Simulation summary

In-Ga-Zn oxide (amorphous, 5:1:3 metal atomic ratio), O atom (bonded to 1 In and 3 Zn; 2.95 Å from the defect) at an O vacancy holding two H (charge +2; as one H on metal and a hydroxyl; the missing O was bonded to 2 In, 1 Ga and 1 Zn; nearest metals In at 2.2 Å, Zn at 2.2 Å, In at 2.3 Å, Ga at 2.3 Å and In at 3.4 Å) by DFT-r2SCAN (remark: such values missed their lab check; a learned potential made the glass) -> ¹⁷O QCC (C_Q) 1.48 MHz, quadrupole asymmetry parameter η 0.85
amorphous ternary oxide containing indium and zinc in a mole ratio of 5 to 1, O atom (bonded to 3 In and 1 Zn; 3.10 Å from the defect) at an O vacancy (charge 0; the missing O was bonded to 3 In; nearest metals In at 1.6 Å, In at 1.7 Å, In at 2.0 Å and In at 3.8 Å) by HSE06 on r2SCAN geometries (remark: such values missed their lab check; a learned potential made the glass) -> ¹⁷O QCC (C_Q) -2.21 MHz